r2SCAN meta-GGA gives TlHg6Tm [P-6m2] a ΔHf of -0.2 eV per atom. r2SCAN meta-GGA predicts that zirconium diantimonide [P4/nmm] (NM calculation) has a crystal density of 7.53 g/cc, an atomisation energy per atom of 4.16 eV per atom and a density of states at the Fermi level of 0.39 per eV per atom. r2SCAN+D4 gives Te2SeO7 [Pnma] a computed smallest direct gap of 3.83 eV. HSE06 hybrid DFT predicts that Mg3LiSiAs [Pmm2] has a computed smallest direct gap of 0.89 eV, a crystal density of 2.46 g/cc and an energy above the convex hull of competing phases of 41 meV atom⁻¹.